DFT results

Q: What does ωB97X-D3(BJ) give for the product-side complex on the gas-phase ligand-exchange pathway from MoOF4 + SiH2Cl2 to MoOClF3 + SiH2ClF (singlet)?
A: The Si-F internuclear distance for the bond formed in going from reactants to products is 1.63 Å and the Si-F Mayer bond order (bond formed by the reaction) is 0.92.

Q: What does HSE06 + one-dimensional multiphonon theory give for the Ga vacancy in beta-Ga2O3 [C2/m] (on the Ga site with 4 O neighbours at a mean 1.84 Å, net spin 1 μB at charge -2 and 0 μB at charge -3, in a metastable form at charge -3) (remark: one charge is never the lowest (negative U); an unsure charge correction; the host also self-traps holes; from an extrapolated curve; other routes probably dominate; near or past the s-wave limit, so it only shows fast capture; such values missed their lab check badly, and real capture can be far faster)?
A: The direct MPE hole capture cross section at room temperature (initial charge -3) is 9.7e-16 cm², the direct MPE hole capture cross section at 150 K (initial charge -3) is 6e-16 cm², the direct MPE hole capture cross section at 450 K (initial charge -3) is 2.2e-15 cm², the direct multiphonon rate coefficient for hole capture at room temperature into the defect with initial charge q = -3 is 5.9e-09 cm³/s and the apparent activation energy E_σ for hole capture at charge -3, from the cross-section near 300 K is 0.04 eV.

Q: What does RPBE-D3//r²SCAN+rVV10 give for SiCl2 on the hydroxylated (-111) facet of monoclinic-phase HfO2 bearing both terminal (2.3 nm⁻²) and bridging (2.3 nm⁻²) OH (coverage 0.76 per nm², reacted: split into SiCl (on Hf and O) and Cl (on Hf), 1 Si-Cl bond opened) (remark: not checked against measurements; other products may be lower)?
A: The ΔE_ads, reactive, from the gas phase (exothermic < 0) is -2.26 eV.

Task: estimate the r²SCAN molecular dynamics result for the recoil ejection of O from the surface of adsorbate-free monoclinic ZrO2(-111) (kick along the outward normal to the O atom, which has 2 O-Zr bonds to the surface and is outermost, 1.33 nm² cell at 0 K, one trajectory after a recoil of 10.6 eV).
Answer: O kinetic energy perpendicular to the surface at 56.7 fs 1.30 eV and O kinetic energy perpendicular to the surface at 69.41 fs 1.10 eV

Task: estimate the LC-ωPBE-D3(BJ)/SMD//B3LYP-D4 result for aqueous Si–N bond cleavage by OH⁻ at a SiH-NH corner site of the Si4(NH)6 cage model of silicon nitride (other corners H-terminated) (3 further explicit waters, etchant at 1 mol/L, associative path) (remark: this method missed its lab check; ωB97M-V's Si-N barriers are far below those from measured etch rates).
Answer: activation free energy at 25 °C (largest rise from the reactants or any earlier minimum) 49.1 kJ mol⁻¹ and log10 of the Eyring rate constant per bond (s⁻¹) at 25 °C and 1 M etchant 4.2

Q: What does rev-vdW-DF2//r²SCAN+rVV10 give for the etch step *AuCl + *Cl → AuCl2(g) (the Au is an adatom, and takes Cl from the terrace) on Au(111) with 0.9 Cl per nm² on its terrace (1.16 nm² cell) (remark: not checked against measurements)?
A: The ΔE to the adsorbed final state, prior to desorption is -0.52 eV.

Q: What does rev-vdW-DF2 give for the reaction SiCl2OCH3* → SiClOCH3* + Cl* on Si-terminated NbSi2(10-12) (remark: this method missed its lab check; the surface itself rearranges)?
A: The activation energy (E_a) relative to the adsorbed reactant state is 0.41 eV.

Task: estimate the rev-vdW-DF2//r²SCAN+rVV10 result for the etch step *ReCl3 + *Cl → ReCl4(g) (the Re is an adatom, and takes Cl from the terrace) on Re(0001) with a terrace Cl coverage of 1.0 nm⁻² (1.05 nm² cell) (remark: not checked against measurements).
Answer: ΔE to the adsorbed final state, prior to desorption 0.53 eV

Q: What does RPBE give for interstitial H at the Σ9 (221)[1-10] symmetric tilt grain boundary in fluorite CoSi2 (0.79 solute atoms per nm²) (remark: not checked against measurements)?
A: The E_seg at the most stable site vs. the same site type in bulk CoSi2 (negative if bound) is -0.63 eV.

Q: What does binary-encounter-Bethe (BEB) theory on Hartree-Fock orbitals with an ωB97M-V threshold give for gaseous RuH2(CO)4 (name: tetracarbonyldihydridoruthenium) (remark: not checked against measurements; Hartree-Fock's electronic state may differ from DFT's)?
A: The ⟨σ_ion v⟩ for Maxwellian electrons at kT_e = 2 eV is 2.4e-16 m³/s, the ⟨σ_ion v⟩ for Maxwellian electrons at kT_e = 3 eV is 2e-15 m³/s, the ⟨σ_ion v⟩ for Maxwellian electrons at kT_e = 5 eV is 1.4e-14 m³/s and the ⟨σ_ion v⟩ for Maxwellian electrons at kT_e = 10 eV is 8.5e-14 m³/s.

Task: estimate the detailed balance with unit sticking on r²SCAN+rVV10//rev-vdW-DF2 result for Ru(cymene)(chd) adsorbed on Ru(10-15) (chd: 1,3-cyclohexadiene, cymene: p-cymene) (remark: the same calculation in rev-vdW-DF2 missed its lab check on binding energies).
Answer: log10 of the rate constant for desorption in s⁻¹ at 200 °C -49.8, log10 of the rate constant for desorption in s⁻¹ at 300 °C -37.7 and log10 of the rate constant for desorption in s⁻¹ at 400 °C -29.3

Task: estimate the PBEsol result for the band of the symmetric C-H stretch of CH3 bonded to Si (3 modes per cell) at the reacting site after the step C-H* + SiMe3(NMe2) → C-SiMe3* + HNMe2 on H-terminated diamond(111) (one H per surface C atom) (0.9 nm² cell) (remark: the product may have lower forms).
Answer: average length of the stretching bonds 1.105 Å